| formula | case | functional | remark | result |
|---|---|---|---|---|
| SiH3SiHSiH3 adsorbed on Ru/Si-terminated CsCl-type RuSi(110) precovered with 2.1 tmm per nm² | 0.97 nm² cell, tmm: trimethylenemethane | optB88-vdW//rev-vdW-DF2 | the same calculation in rev-vdW-DF2 missed its lab check on clean surfaces; the surface itself rearranges; a bond is so stretched that an adsorbate may be little more than its pieces; the layer rearranges into a higher form than its reference, and a lower one may exist | formation energy (reference species: SiH4(g), H2(g)) -2.35 eV |
| gas-phase abstraction MoO2(acac)2 + CH3 → MoO2(CH3C(O)CHC(CH2)O)(acac) + CH4 | acac: acetylacetonate | ωB97M-V//ωB97X-D3(BJ) | this method missed its lab check on transition metals' reaction enthalpies | enthalpy change of the reaction at 298 K -50.2 kJ mol⁻¹; free enthalpy of reaction ΔrG at 100 °C and 1 bar -49.0 kJ mol⁻¹; free enthalpy of reaction ΔrG at 200 °C and 1 bar -48.5 kJ mol⁻¹; free enthalpy of reaction ΔrG at 300 °C and 1 bar -47.9 kJ mol⁻¹; free enthalpy of reaction ΔrG at 400 °C and 1 bar -47.2 kJ mol⁻¹ |